Computed values

Al3InAs4 in P-43m, no. 215, Be_In center, ordered alloy | r2SCAN | Bader charge on Be for defect charge state q = -1 1.58 e
zircon (ZrSiO4), Be_Si center | r2SCAN | Bader charge on Be for defect charge state q = 0 1.76 e | Bader charge on Be for defect charge state q = -2 1.76 e